Simulation summary

1. amorphous Si$_{3}$N$_{4}$ surface with 4.3 NH$_{2}$ nm⁻² and 4.3 NH nm⁻², reaction RuO4 → RuO4* (in which the surface's Si-N bond parts) at a full inhibitor layer of trichloro(propyl)silane (bound by Si(nPr)Cl3 + H* → SiC3H7Cl2* + HCl; 2.6 per nm²), less one molecule per cell,, 1.16 nm² periodic slab, gas held at 10 Pa: transition-state theory on r²SCAN+rVV10 (remark: not checked against measurements; a structure isn't fully relaxed; from a constrained structure, not a true saddle; its edge-sharing tetrahedra may be unusually reactive; its electronic state is in doubt; one patch of a glass that a learned potential made; the slab has a lower form; with estimated vibrations) log₁₀ of the Arrhenius prefactor for the surface reaction starting from the adsorbed state, in s⁻¹, at 250 °C 12.3, log k (base 10, k in s⁻¹) for the surface reaction from the adsorbed state at 250 °C -22.3